First-principles data

The band of the twist of SiH2 bonded to I and O (mixed with the rock of SiH2 bonded to I and O; one mode per cell) at the reacting site after the step O-H* + SiH2I2 → O-SiH2I* + HI on Q³ α-cristobalite SiO₂(101) surface (4.9 SiOH nm⁻²) (1.6 nm² surface cell) was studied in rev-vdW-DF2 (remark: not checked against measurements; the product may have lower forms), where its per-cell infrared absorption intensity for light polarized normal to the surface equals 8.1 km/mol. Within r2SCAN+rVV10, the band of the antisymmetric Ge-H stretch of GeH3 bonded to Ge (2 modes per cell) at the reacting site after the step GeH4(g) → GeH3* + H* (at the two atoms of one dimer (bare Si and bare Ge)) on otherwise H-terminated Si(001)-2×1 (2.4 nm² surface cell) (remark: not checked against measurements; this method's intensities are noisy on Si and Ge, and weak ones by twofold or more; the product may have lower forms) is found to have a per-cell infrared absorption intensity for light polarized normal to the surface of 16 km/mol.